Simulation summary

[r2SCAN] B2 NiAl (space group Pm-3m), neutral Vac_Ni defect, 32 atoms/cell: density of states within about 0.4 eV of the Fermi level = 0.411 states/eV per atom
[PBE] ScAlO3 (space group R3c), Co_Al defect, doped with 12.5% cobalt: lattice constant a = 5.112 Å, lattice constant c = 13.32 Å, mean distance from the doped site to its 6 nearest neighbours = 1.956 Å, change in volume per atom = 0.000 %
[PBEsol] PtSeTe (space group P3m1) (remark: doubtful): density of states within about 0.4 eV of the Fermi level = 0.331 states/eV per atom
[PBEsol] (10-10) δ-AuSn surface, 11.3 Å slab: surface energy = 0.72 J/m2
[HSE06] BiSb3Se3Te3 (space group Cm), neutral Bi-on-Se antisite (next to 3 Bi and 3 Sb), 30-atom cell: theoretical widest gap near the Fermi level = 0.409 eV, theoretical gap between filled and empty levels = 0.000 eV
[PBE+D3(BJ)] BiSbS3 (space group P2_1/m): mean electron effective mass = 0.21 m_e
[HSE06@PBE] Zr3Si3N8 (space group R3): theoretical widest gap near the Fermi level = 3.802 eV, theoretical gap between filled and empty levels = 3.802 eV
[vdW-DF-cx] NbWS2Se2 (space group P3m1), Cl_Se defect (next to 3 Nb), doped with 12.5% chlorine: density of states within about 0.4 eV of the Fermi level = 0.298 states/eV per atom
[PBEsol] (11-20) ordered In0.6Ga0.4P0.8As0.2 surface (space group R3m), 4.1 Å slab: electron affinity = 3.54 eV
[PBE] PbRe2O6 (space group R-3m), In substituting for Re, 1 in 6: lattice constant a = 10.61 Å, lattice constant c = 11.37 Å, mean distance from the doped site to its 6 nearest neighbours = 2.150 Å, change in volume per atom = 1.598 %
[PBE+U] ordered Cs0.5Rb0.5NiCl3 (space group P-6m2): net magnetic moment = 0.40 μB/atom
[PBE0@PBE] ordered YBiSe1.5Te1.5 (space group Cm), ultrathin sheet, 2 layers thick (remark: doubtful): electron affinity = 3.27 eV